Simulation summary

formula & case & theory & remark & ground-state QTAIM charge of Ir [e] & Ir Bader charge (core-hole state, incl. hole charge) [e] \\
\hline
clean Ir(111) & surface Ir atom (bonded to 9 Ir, and to N of the adsorbate; 0.3 Å above the adsorbate-free surface's top heavy atom) beside reacted NF3 (split into FN (on Ir) and 2 × F (on Ir)), θ = 0.98 nm⁻² & r2SCAN on r2SCAN+rVV10 geometries & other products may be lower & 0.31 & 0.14 \\